{"compound": "Ni at the Σ19 (331)[11̄0] symmetric tilt grain boundary in fcc Cu", "system": "0.9 solute atoms per nm²", "method": "GGA-PBEsol", "remark": "the same calculation in r2SCAN missed its lab check; the solute's site lies off the boundary plane", "segregation energy at the most stable site, relative to the most stable site in bulk Cu (negative = bound) [eV]": -0.04}
{"compound": "Mg diffusion along the coincidence interface of Cu(111) with N-terminated WC-type TaN(0001)", "system": "matched at 4:3 surface cells, rotated by 30°, TaN strained by -0.6% and -0.6%", "method": "GGA-PBEsol", "remark": "the same calculation in r2SCAN missed its lab check; an idealized interface", "solute segregation energy from the preferred site in bulk copper (negative for binding) [eV]": -1.09}
{"compound": "Zn diffusion along the coincidence interface of Cu(111) with C-terminated 3C-SiC(-1-1-1)", "system": "matched at 13:9 surface cells, rotated by 13.9°, SiC strained by -1.4% and -1.4%", "method": "r²SCAN", "remark": "this method missed its lab check; an idealized interface", "solute segregation energy from the preferred site in bulk copper (negative for binding) [eV]": -0.07}